Computed values

compound; symmetry; functional; remark; formation energy [eV/atom]
cubic IrMoZrHf; F-43m; HSE06; doubtful: it includes the strain energy of another functional's geometry; -0.64